Simulation summary

1. bixbyite In2O3, oxygen-site silicon (SiO), net charge +4, off-centre Si in the optimised geometry, akin to an interstitial with an adjacent vacancy: r2SCAN distance from Si to In (the 4th nearest In among the neighbors of Si and of its starting site) 4.82 Å, stretching force constant between Si and In (the 4th nearest In among the neighbors of Si and of its starting site) 0.3 eV/Å²